{"formula": "Pt3S4TeSe", "sg": "Cm", "xc": "rev-vdW-DF2", "frequency of the highest optical mode at Γ in the computed cell [cm-1]": 325.1, "ΔH_mix relative to Pt3S4Te2 (C2/m) and Pt3S4Se2 (C2/m) [meV atom⁻¹]": 1.923}
{"formula": "CsPbTlCl6", "sg": "P312", "case": "(11-20) biaxial strain, ε = +2%", "xc": "DFT-PBEsol", "remark": "without LO-TO splitting", "highest optical phonon frequency at Γ [cm-1]": 234}
{"formula": "YGaAl3N5", "sg": "Imm2", "xc": "DFT-r2SCAN", "atomic volume [Å^3/atom]": 11.9}
{"formula": "Au3SF2", "sg": "Immm", "xc": "DFT-PBEsol", "calculated Eg [eV]": 0.00}
{"formula": "Mn3PtAs", "sg": "P-4m2", "xc": "DFT-PBEsol", "atomic volume [Å^3/atom]": 17.6}
{"formula": "HfTiWSn", "sg": "P4mm", "xc": "DFT-HSE06", "atomic volume [Å^3/atom]": 18.5}
{"formula": "RuRh3", "sg": "Cmmm", "xc": "DFT-HSE06", "atomic volume [Å^3/atom]": 13.4}
{"formula": "HfSnS2Te2", "sg": "P3m1", "xc": "optB88-vdW", "atomic volume [Å^3/atom]": 28.3}
{"formula": "AgInC4N4", "sg": "P-43m", "xc": "DFT-r2SCAN", "calculated Eg [eV]": 4.45}
{"formula": "CeAu2Al", "sg": "Fm-3m", "case": "on the lattice of CeAu2In", "xc": "TASK", "density of states N(E) averaged over approximately EF ± 0.2 eV [states/eV per atom]": 0.837, "spin polarisation of the electronic states near the Fermi level [%]": 45.34, "maximum local spin moment [μB]": 0.803}
{"formula": "Cs4Sn4BrCl11", "sg": "Pm", "xc": "r2SCAN+D3(BJ)", "orientationally averaged electronic relative permittivity εr,∞": 3.436, "directionally averaged long-wavelength refractive index": 1.853}
{"formula": "Y2ZrNiCu2Al3", "sg": "Amm2", "xc": "r2SCAN+rVV10", "atomic volume [Å^3/atom]": 17.8}